First-principles data

PBE+D3(BJ) run on Hf2TaS3Se3 (P3m1) finished: formation energy = -1.31 eV per atom
PBEsol run on MoZrCN (P3m1) finished: formation energy = -0.54 eV per atom
r2SCAN run on Zr5CuSn3 (P63/mcm) finished: formation energy = -0.60 eV per atom
PBEsol run on GeSiO4 (F-43m) finished: formation energy = -2.10 eV per atom
WC run on Cd₃Be₂S₄Te (I4̄m2) (remark: doubtful: it includes the strain energy of another functional's geometry) finished: formation energy = -0.62 eV per atom
PBEsol run on In₇N₂P₃As₂ (Cm) finished: formation energy = -0.06 eV per atom
PBE run on Ga₉Ni₃Si (P6₃/mmc) finished: formation energy = -0.13 eV per atom
rev-vdW-DF2 run on ordered Zr₁.₅Ti₀.₅N (Pm) (remark: doubtful: it includes the strain energy of another functional's geometry) finished: formation energy = -1.41 eV per atom
PBEsol run on AlAgCl₄ (P4̄2c) finished: formation energy = -1.20 eV per atom
PET-MAD-S 1.6 (machine-learned potential) run on PbTh (I4₁/amd) finished: formation energy = -0.46 eV per atom
PBEsol run on NiFe (R3̄m) finished: formation energy = 0.01 eV per atom
r2SCAN run on cubic V₂AlO₄, started as Fd-3m finished: formation energy = -2.81 eV per atom